Computed values

Crystal & Space group & System & Method & Remark & Result \\
\hline
α-cristobalite SiO2(101) with 4.9 NH2 per nm² & - & reaction N-H* + InMe3 → N-InMe2* + CH4 (first ligand exchange), 1.63 nm² cell & HSE06-D3(BJ)//r²SCAN+rVV10 & the surface is metastable, as it has a lower form & calculated band gap of the thin slab before the reaction step (surface states included) 6.05 eV; top of the slab's occupied states referenced to vacuum before the step -6.70 eV; lowest unoccupied eigenvalue of the slab prior to the step (E_vac = 0) -0.64 eV; calculated E_LUMO − E_HOMO of the thin slab in the TS configuration (surface states counted) 4.58 eV; calculated thin-slab Eg including surface states after reaction and desorption of any gaseous byproduct 5.11 eV; vacuum-aligned highest occupied eigenvalue of the slab in the final state without any gas-phase product -6.09 eV \\
SnCuMg & No. 216 & - & PBEsol + Boltzmann transport & the same calculation in r2SCAN missed its lab check & intrinsic (phonon-limited) resistivity ρ at 295 K 5.44 μΩ cm; intrinsic (phonon-limited) resistivity ρ at 373 K 7.00 μΩ cm; intrinsic (phonon-limited) resistivity ρ at 673 K 12.9 μΩ cm \\
GaAu2Mg & No. 194 & - & r²SCAN+SOC & not checked against measurements & ballistic conductance per unit area across the (0001) plane 0.343 ×10¹⁵ S/m²; ballistic conductance per unit area across the (10-10) plane 0.584 ×10¹⁵ S/m²; ballistic conductance per unit area across the (11-20) plane 0.560 ×10¹⁵ S/m²; ballistic conductance per unit area across the (10-11) plane 0.556 ×10¹⁵ S/m²; average Sharvin conductance per unit area over all plane orientations 0.508 ×10¹⁵ S/m² \\
dissociative electron attachment to gas-phase NbOF3 yielding F⁻ and NbOF2 & - & - & B2GP-PLYP-D3(BJ)//ωB97X-D3(BJ) & not checked against measurements & thermodynamic energy threshold E_thr at 0 K 2.86 eV \\
SiH2SiH2 adsorbed on Si-terminated IrSi(011) (axes b < a < c) & - & - & rev-vdW-DF2 & an adsorbate has partly split; a pose with a barely broken bond is lower; some starts fell apart, so it may be short-lived & net QTAIM charge on the adsorbate 0.75 e; ΔΦ_ads at an area of 1.57 nm² per adsorbate -0.05 eV; highest adsorbate normal-mode frequency (harmonic approximation) 2148 cm-1 \\
gaseous tetrakis(tert-butoxo)zirconium (Zr(OtBu)4) & - & C atom (bonded to 3 H and C; one of 12 alike), isolated molecule & RPBE ΔSCF on r²SCAN+rVV10 geometries & its lab check passed, but lacked some of these elements & C 1s ionization potential (IP, relative to vacuum, aligned to one experimental line) 289.97 eV; C 1s BE shift from C with 4 bonded H neighbors in CH4 vapor -0.87 eV \\
Si(110)–SiO2 interface & - & Si atom (bonded to 1 O at 1.67 Å and 3 Si at 2.35 to 2.37 Å; 4.4 Å from the defect's centre; 0.6 Å into the Si from the interface) at interstitial H (charge -1; 4.5 Å into the Si from the interface) in a stack & HSE & one small model of the interface & silicon partial atomic charge (IAO scheme, ground state) 0.51 e \\
a-Si3N4 surface bearing 4.3 NH2 groups and 4.3 NH groups per nm² & - & reaction Mo(CO)6 → Mo(CO)5* + CO at a full inhibitor layer of benzotriazole (bound by benzotriazole + NH2* → C6H4N3* + NH3; 3.4 per nm²), 1.16 nm² cell, gas at 10 Pa & transition-state theory on rev-vdW-DF2//r²SCAN+rVV10 & not checked against measurements; a higher saddle may lie on the way; from a constrained structure, not a true saddle; its edge-sharing tetrahedra may be unusually reactive; one patch of a glass that a learned potential made; the constraint may raise the top; the slab has a lower form; with estimated vibrations & log10 of the net rate per site in s⁻¹ at 150 °C, ignoring competing reactions -36.8; log10 of the net rate per site in s⁻¹ at 250 °C, ignoring competing reactions -29.9; log10 of the net rate per site in s⁻¹ at 350 °C, ignoring competing reactions -25.1 \\
the gas-phase reaction Al(C2H5)2(hfac) → AlH(C2H5)(hfac) + C2H4 & - & hfac: hexafluoroacetylacetonate & transition-state theory on CCSD(T)//PBE0-D3(BJ) with Lindemann falloff & the same calculation in ωB97M-V missed its lab check on main-group rates & log10(k_uni/s⁻¹) at 300 °C, 100 Pa N2 buffer gas -7.1 \\
atomic Si adsorbed on Si-terminated tetragonal MoSi2(112) precovered with 7.3 Si per nm² & - & 1.24 nm² cell & optB88-vdW//rev-vdW-DF2 & the same calculation in rev-vdW-DF2 missed its lab check on clean surfaces; the surface itself rearranges; the layer rearranges into a lower form than its reference; the search may have missed a lower arrangement of the layer & formation energy relative to SiH4(g) and H2(g) 0.52 eV; change in E_ads with respect to the pristine surface (positive = less strongly bound) 0.54 eV \\
uncovered (110) face of tungsten & - & C atom (in C4F3; bonded to F and C, and to 2 W of the surface) of reacted hexafluorobutadiene (split into 3 × F (on W) and C4F3 (on W)), coverage 0.88 per nm² & RPBE ΔSCF on r²SCAN+rVV10 geometries & not checked against measurements; other products may be lower & C 1s core-level shift relative to C bonded to 2 F and one C in gas-phase C4F6 after adding the work function of the adsorbate-free surface -5.75 eV \\
uncovered (111) face of copper & - & F atom (bonded to N; one of 2 alike) of intact adsorbed NF2, coverage 1.14 per nm² & r²SCAN+rVV10 & - & r(F-N) 1.46 Å; vertical position with respect to the top non-H surface atom prior to adsorption 2.3 Å \\
bare Co(0001) & - & reaction Ru(EtCp)2 → C14H17Ru* + H* (by C-H scission; Ru(EtCp)2 = bis(ethylcyclopentadienyl)ruthenium) at a full inhibitor layer of ethanol (bound by EtOH → C2H5O* + ½ H2; 5.4 per nm²), less one molecule per cell,, 1.47 nm² cell & r²SCAN+rVV10 & not checked against measurements; an unconfirmed saddle; the reference layer relaxed to a lower form & transition-state energy relative to the separated reactants 0.82 eV; Ea from the adsorbed state 1.42 eV; change in transition-state energy on inhibition, inhibited minus uninhibited, most favourable site on each surface 1.43 eV \\
beta-Ga2O3 & - & Mg substitutional on Ga (Mg_Ga), charge -1, on the Ga site with 6 O at 1.94 to 2.07 Å, atom: Ga with 6 O at 1.90 to 2.11 Å, 3.0 Å from the defect & r²SCAN ΔSCF & such values missed their lab check, which had only other elements & ΔEB(Ga 2p) relative to the same site in the perfect lattice -0.49 eV; Ga 2p BE shift referenced to the mean over Ga sites in the pristine host -0.54 eV; Ga 2p BE shift due to initial-state effects, relative to the same lattice site in the pristine bulk -0.50 eV; final-state contribution to the Ga 2p core-level shift relative to the same site in the perfect crystal 0.01 eV \\
Si & No. 227 & cleavage along a (111) plane doped with Pb at Si sites, 1.95 Pb per nm² or 1 per 4 primitive cells of the plane, neutral cell, cut between atomic planes 2.36 Å apart & PBEsol on rescaled r²SCAN geometries & not checked against measurements & W_sep(with Pb) − W_sep(pure) per Pb atom for rigid cleavage -0.72 eV; σ_max of the rigid traction–separation curve (estimated at the r²SCAN peak position) 19.9 GPa; relative change in peak traction compared with the pure crystal, estimated at the r2SCAN peak opening -6.8 % \\
amorphous InZnO_x (In/Zn = 1/3) & - & In atom (neighbours O at 2.09, 2.14, 2.20, 2.21 and 2.41 Å; nearest metal Zn at 3.12 Å; 2.09 Å from the defect) at an O vacancy (charge +1; the missing O was bonded to 2 In and 2 Zn; nearest metals Zn at 1.8 Å, In at 2.1 Å, Zn at 2.2 Å, In at 2.9 Å and Zn at 3.0 Å) & HSE06 on r²SCAN geometries & a learned potential made the glass; it may ionize in a larger cell; this form is never the stable one in HSE06 & s-projected atomic spin population (PAW sphere) 0.047 electrons; p-projected spin density integrated over the atomic PAW sphere 0.032 electrons; l = 2 spin population in the atom's PAW augmentation sphere 0.009 electrons \\
gas-phase dissociative ionization e⁻ + EtCpH → C6H7 (SMILES [CH2]C1=CC=CC1) + CH3⁺ + 2 e⁻ & - & parent molecule: 1-ethylcyclopentadiene & r²SCAN-D4//ωB97X-D3(BJ) & - & thermodynamic energy threshold E_thr at 0 K 12.64 eV \\
Cl occupying the oxygen site in amorphous 3:1:1 In-Ga-Zn oxide & - & at an O site originally bonded to Zn at 2.00 Å, Zn at 2.06 Å, In at 2.12 Å, In at 2.21 Å & HISS & a learned potential made the glass; not checked against measurements; one site in one model & O-vacancy filling reaction energy vs. ½Cl2 (q_empty = 0, q_filled = +1, EF at CBM, favorable below zero) -2.49 eV; O-vacancy filling reaction energy vs. ½Cl2 (q_empty = +2, q_filled = +1, EF at CBM, favorable below zero) -2.67 eV \\
oxygen vacancy in 4:1:1 amorphous In-Ga-Zn oxide (In:Ga:Zn cation ratio) & - & - & HISS & a learned potential made the glass; not checked against measurements & standard deviation across sites of the minimum activation energy for a single vacancy jump, in the +2 charge state 0.23 eV \\
aqueous cleavage of the Si-N bond of Si(OH)3-NHSiH3 (a cluster model of silicon nitride) by H2O2 (keeping its O-O bond) & - & 3 further explicit waters, etchant at 1 mol/L, associative path & r²SCAN-D4/SMD//B3LYP-D4 & this method missed its lab check; the change with temperature is unreliable; ωB97M-V's Si-N barriers are far below those from measured etch rates & base-10 logarithm of the per-bond Eyring rate in s⁻¹ at 80 °C and an etchant concentration of 1 mol L⁻¹ 0.2 \\
VAl3 & No. 139 & Al-on-vanadium antisite (Al_V), D022 structure & PBEsol + dilute-defect thermodynamics with r²SCAN vibrations & not checked against measurements & log10 ceq (per lattice site) at 400 °C, stoichiometric composition -12.6; lg cd at thermal equilibrium, 400 °C, +0.2 at.% Al off stoichiometry, cd per lattice site -4.2; lg cd at thermal equilibrium, 400 °C, +0.2 at.% V off stoichiometry, cd per lattice site -19.0 \\
amorphous GaZnO_x (Ga/Zn = 1/2) & - & Zn atom (neighbours O at 1.96, 1.98, 2.00 and 2.21 Å; nearest metal Ga at 2.88 Å; 2.46 Å from the defect) at an O vacancy (charge +1; the missing O was bonded to 2 Ga and 1 Zn; nearest metals Ga at 1.7 Å, Zn at 1.9 Å, Zn at 2.5 Å, Ga at 3.2 Å and Zn at 3.6 Å) & HSE06 on r²SCAN geometries & not checked against measurements; a learned potential made the glass; the isotropic part lacks core polarization; this form is never the stable one in HSE06 & Fermi contact term a_iso for ⁶⁷Zn 11.6 MHz; smallest-magnitude ⁶⁷Zn A-tensor principal component 9.9 MHz; principal value of A(⁶⁷Zn) with the second-largest magnitude 10.3 MHz; ⁶⁷Zn HFC tensor principal value of greatest magnitude 14.5 MHz \\
polar orthorhombic (Pca21) HfO2 & - & (011) film at +2% biaxial strain, single domain, axis 1 the long one and 3 along the polarization as counted from fluorite & r²SCAN+rVV10 & not checked against measurements & elastic constant C11 301 GPa; elastic constant C22 385 GPa; elastic constant C33 383 GPa; elastic constant C23 115 GPa; elastic constant C13 74 GPa; elastic constant C12 108 GPa \\
MgZnO2 & Pmc21 & As on Zn's site, an ordered alloy & r²SCAN with HSE06 band edges & an unsure finite-size correction & ZPL (e⁻ capture at q = +3) 1.95 eV; dFC (electron capture, initial charge state +3) 0.99 eV; average phonon energy for electron capture in charge state +3 42 meV; lower bound on the Huang–Rhys factor S for electron capture in charge state +3 23.5; classical barrier for electron capture by multiphonon emission at a center of charge +3 0.23 eV; FWHM at 300 K of the luminescence from electron capture by a centre of charge +3 0.59 eV \\